Computed values

formula, space group, case, method, remark, result
C15 TiCo2, Fd-3m, "Y dopant on a Ti site, 1 of 8 replaced", HSEsol, -, mean density of states in a window of roughly ±0.4 eV centred on E_F 0.873 states/eV per atom
InAl2P2Sb, Imm2, "(010) surface plane, thickness t = 12.4 Å", mTASK, -, electron affinity 3.57 eV
CaMgGa3, I-4m2, "(100) surface plane, thickness t = 4.2 Å", r²SCAN, -, computed bandgap energy 0.00 eV
Ta4N5, -, "(100) film, about 14 Å thick, with O for the outermost N", r²SCAN, -, mean density of states in a window of roughly ±0.2 eV centred on E_F 0.247 states/eV per atom
RuCu3Al8, Pm-3m, "Pd dopant on a Cu site, 1 of 6 replaced", optB88-vdW, -, mean density of states in a window of roughly ±0.4 eV centred on E_F 0.427 states/eV per atom
Sr4CaS5, I4/mmm, -, PET-OMAD-S (machine-learned potential), -, formation enthalpy -2.20 eV/atom
ZrHfTa3Co, I4/mmm, -, HSE06, -, computed bandgap energy 0.00 eV
K2TeI4, I4/mmm, "Se dopant on an I site, 1 of 16 replaced", r²SCAN, -, total magnetic moment per cell 0.999 μB; largest atomic spin magnetic moment 0.269 μB
Mg2CoBr6, P-31m, "2D sheet, number of layers: 1", r2SCAN+rVV10, -, net magnetization 0.33 μB/atom
Hf3RhCu2, P4/mmm, -, HSE12, -, computed bandgap energy 0.00 eV
Mg4Pd3In, P4/mmm, "Tl dopant on an In site, with 12.5% thallium", HSE06, -, mean density of states in a window of roughly ±0.4 eV centred on E_F 0.290 states/eV per atom
Hf2Zr2VS10, C2/m, "Ti dopant on a Zr site, 1 of 4 replaced", HSE06+D3(BJ), -, computed widest band gap in the vicinity of the Fermi level 0.988 eV; computed energy gap between occupied and unoccupied states 0.988 eV; total magnetic moment per cell 2 μB; largest atomic spin magnetic moment 1.080 μB
WPd2Ag, P4/mmm, "(110) surface plane, thickness t = 5.9 Å", HSE12s, -, computed bandgap energy 0.00 eV
Zr6O3N, R3, -, r²SCAN, -, volume 14.4 Å³/atom
VSn2S5Se, Cm, "sheet, 1 layer", rVV10, doubtful, ionisation energy 6.12 eV
SrCu3, -, "(11-20) film, about 10 Å thick, with Ag for the outermost Cu", GGA-PBEsol, doubtful, mean density of states in a window of roughly ±0.2 eV centred on E_F 0.464 states/eV per atom
ZrPtSi, P-62m, "(10-10) surface plane, thickness t = 15.1 Å", r2SCAN+D3(BJ), doubtful: it includes the strain energy of another functional's geometry, E_surf 2.56 J/m2
Au3Cu2, C2/m, "(001) surface, 8.9 Å film", r2SCAN+SOC, "doubtful: the k-mesh, or the interpolation on it, may be too coarse", mean density of states in a window of roughly ±0.2 eV centred on E_F 0.264 states/eV per atom
SrAgP, P63/mmc, "(11-20) surface, 4.4 Å film", HSE06, -, ionisation energy 3.69 eV
C15 HfFe2, Fd-3m, "Ta substituting for Hf, 25% Ta", PBEsol+DMFT, -, maximum dynamically screened moment of a d shell in the paramagnetic state 0.933 μB; highest instantaneous on-site magnetic moment of the d electrons 2.023 μB
YScO4, Cm, "Ti dopant on an Y site, with 25% titanium", r2SCAN+rVV10, -, total magnetic moment per cell 1 μB; largest atomic spin magnetic moment 0.228 μB
ZrSnSe4, C2/m, "2D sheet, 2L", r2SCAN+D3(BJ), -, mean density of states in a window of roughly ±0.2 eV centred on E_F 0.163 states/eV per atom
antifluorite potassium polonide, -, "(111) surface plane, thickness t = 14.3 Å", r²SCAN, -, electron affinity 1.50 eV
HfMo2O8, P-3m1, "sheet, 2 layers", HSE06, -, computed bandgap energy 4.81 eV
PtPS, P213, "(110) surface plane, thickness t = 8.2 Å", rev-vdW-DF2, -, computed bandgap energy 0.00 eV
1T-VS2, P-3m1, "F substituting for S, 5.56% F", rVV10, -, lattice parameter along the a axis 3.260 Å; lattice parameter c 5.796 Å; average distance from the dopant site to its 3 nearest neighbors 2.222 Å; change in cell volume per atom 0.623 %
Ca2PtAs2, C2/m, "(001) surface plane, thickness t = 9.6 Å", HSE06, -, electron work function 4.38 eV
Fe2Co2Al7, C2/m, "(100) surface plane, thickness t = 8.9 Å", HSE06, -, mean density of states in a window of roughly ±0.2 eV centred on E_F 0.157 states/eV per atom; largest atomic spin magnetic moment 3.268 μB
Ba2CdTeO6, Fm-3m, "(110) surface, 8.8 Å film", r2SCAN+D3(BJ)-ATM, -, electron affinity 4.48 eV
Pd8Al, I4/mmm, -, MACE-MPA-0 (machine-learned potential), -, volume 15.2 Å³/atom
PtAl3, Pnma, "(100) surface plane, thickness t = 13.7 Å", HSE06, -, computed bandgap energy 0.00 eV
β-magnesium molybdate, -, "Zn dopant on a Mg site (site 2 of 2), 1 of 4 replaced", SCAN, doubtful: it includes the strain energy of another functional's geometry, substitution energy 3.34 eV